{"formula": "4H-SiC", "case": "complex formed by phosphorus on the carbon site and vanadium on the silicon site, 4H, q = +1, Cs (nearly C_3v)", "xc": "RPBE at r²SCAN's lattice", "average P–Si bond length over 3 bonds to the defect P [Å]": 2.171}